Crystal; Space group; Case; Method; Result
Fr2NaAlCl6; Fm-3m, #225; -; hybrid DFT (HSE06); calculated direct gap Eg,dir 5.386 eV
ordered Sn0.25Si0.25Ge0.5; Pmc2_1, #26; Va_Ge× (site 1 of 2), 32-atom cell; DFT-PBEsol; calculated occupied-unoccupied gap 0.000 eV
Ti4VN4; I4/m; (001) surface, 6.3 Å film; r2SCAN+D3(BJ); "density of states within about 0.2 eV of the Fermi energy 0.404 states/eV per atom; spin polarization P close to the Fermi level 13.46 %; max. atomic spin moment ms 1.391 μB"
A15 Mo3Si; Pm-3n, #223; Na_Mo, 1 in 24; hybrid DFT (HSE06); substitution energy E_sub 3.79 eV